First-principles data

When a 2D form of platinum palladium sulfide PtPdS₄ is calculated with GGA-PBE, the IP is 6.28 eV.